Calculated properties

ordered RuSi0.75Ge0.25 (R3) (uniaxial [1-100] strain of +1.2%) was studied in HSE06, where its atomic volume equals 13.2 Å^3/atom. TaNb4N5 (R-3m) (at 4.5 GPa) was studied in r2SCAN, where its mean density of states in a window of roughly ±0.2 eV centred on E_F equals 0.448 states/eV per atom. Experimentally, Nb3Al (Pm-3n) at ambient pressure has a band gap of 0 eV (a metal, no gap). Within HSE06, Cr3Si-type triniobium aluminide (at 1.5 gigapascals) is found to have a calculated energy gap of 0.00 eV. Within PBEsol, SrMnF6 (P312) (on the lattice of CaMnF6) is found to have an average nearest-neighbor distance ⟨d_NN⟩ of 1.867 Å and a mean Sr-site bond distance (CN = 6) of 2.344 Å. Within MACE-MPA-0 (machine-learned potential), SrCaPd2CuGe3 (P1) (+2% axial strain along [001] at fixed cross-section) is found to have a strain energy per atom of 2.940 meV atom⁻¹ and an applied uniaxial stress (σ > 0 for tension) of 2.223 GPa. Within HSE06, Sr2CoN2O8 (C2/m) (at 2 GPa) (remark: doubtful: the step to a band edge, which was taken from another method's bands, may not hold here) is found to have a calculated energy gap of 3.43 eV. Co2AuCuSn4 (P-3m1) was studied in r2SCAN, where its a-axis length equals 4.044 Å, its lattice constant c equals 10.40 Å, its calculated density equals 9.618 g cm⁻³ and its average nearest-neighbor distance ⟨d_NN⟩ equals 2.574 Å. Within HSE06, AuCuZn2 (Pmmn) (under biaxial strain of -2.4% in the (001) plane, other dimensions fixed) is found to have a mean density of states in a window of roughly ±0.2 eV centred on E_F of 0.203 states/eV per atom. Within r2SCAN, KO (Cmce) (+0.75% uniaxial strain along [100]) is found to have an electron effective mass of 1.01 m₀. Within r2SCAN+SOC, Pd2Bi (Cmc2_1) is found to have a mean density of states in a window of roughly ±0.4 eV centred on E_F of 0.354 states/eV per atom. Within PBEsol, SrPdPb3 (I4mm) is found to have a bulk modulus B_0 of 54 GPa. FeMoB2 (Amm2) was studied in PBEsol+DMFT, where its maximum dynamically screened moment of a d shell in the paramagnetic state equals 1.244 μ_B, its maximum instantaneous local moment of a d shell equals 2.046 μ_B and its quasiparticle mass enhancement equals 2.817. Sc4Pd3 (R-3m) was studied in PBEsol, where its bulk modulus B_0 equals 99 GPa. BaTa4C6 (P4/mmm) (uniaxial [110] strain of +2%) was studied in r2SCAN, where its mean density of states in a window of roughly ±0.4 eV centred on E_F equals 0.487 states/eV per atom, its strain energy per atom equals 1.426 meV atom⁻¹ and its applied uniaxial stress (σ > 0 for tension) equals 1.428 GPa. Ti5Ta (P-62m) was studied in r2SCAN+SOC, where its mean density of states in a window of roughly ±0.2 eV centred on E_F equals 1.337 states/eV per atom. Within N12-SX, NaHg2GaS4 (I-42m) (on the lattice of AgHg2GaS4) is found to have a calculated direct band gap of 1.991 eV. CaPdPb4 (Cmcm) was studied in r2SCAN, where its mean density of states in a window of roughly ±0.4 eV centred on E_F equals 0.468 states/eV per atom. Within BEEF-vdW, LaMn2In2B (P4/mmm) is found to have an atomic volume of 19.1 Å^3/atom. Within HSE06, TaSn2PtTe8 (P3m1) (remark: doubtful: it includes the strain energy of another functional's geometry) is found to have a formation energy from the elements of -0.25 eV per atom. As measured, V2O3 (R-3c) has an ordered moment of 1.2 μB (for V). corundum-type vanadium(III) oxide (R-3c) was studied in r2SCAN, where its mean density of states in a window of roughly ±0.2 eV centred on E_F equals 0.511 states/eV per atom, its spin polarisation in the vicinity of the Fermi level equals 100 % and its maximum site-projected spin moment equals 1.903 μ_B. TaMoCN (P3m1) (P3m1 order with 6% unlike pairs) was studied in r2SCAN, where its mean density of states in a window of roughly ±0.4 eV centred on E_F equals 0.357 states/eV per atom and its energy relative to the P3m1 ordering with 12% unlike pairs equals 11.93 meV atom⁻¹. C14H12N2S4 (P-1) (at 2 gigapascals) was studied in rVV10 (remark: without LO-TO splitting), where its highest optical phonon frequency at Γ equals 3156 1/cm. FeTeBr (R3m) was studied in r2SCAN+rVV10 (remark: not the ground state; doubtful: it relaxed to a cell whose proportions differ from the given one's by over 8%), where its atomic volume equals 25.6 Å^3/atom. Within r2SCAN, TlIn4I5 (R-3m) is found to have a Hill shear modulus of 5.97 GPa, a VRH-averaged elastic modulus E of 15.89 GPa, a single-crystal elastic constant C11 of 23.74 GPa, a single-crystal elastic constant C12 of 9.14 GPa and a single-crystal elastic constant C13 of 14.00 GPa.